First-principles data

single Mo adatom on 2% biaxially tensile-strained freestanding monolayer 2H-MoS2 / HSE06 (remark: the same atoms are lower as another defect; not checked against measurements) / binding energy of the free neutral atom to the sheet (positive if bound): 0.93 eV
free-standing 2H-WS2 monolayer with an adsorbed Ti atom / r2SCAN+rVV10 (remark: the same atoms are lower as another defect; not checked against measurements) / binding energy of the free neutral atom to the sheet (positive if bound): 1.90 eV